Simulation summary

1. orthorhombic NiLa5Te2(010) slab (space group No. 55), 12.5 Å thin film: LDA N(E) within ~0.2 eV of E_F 1.210 states/eV per atom
2. YFBr2, neutral Br vacancy in a sheet, 36-atom supercell: HSE06 (remark: doubtful) valence band maximum below the vacuum level 3.97 eV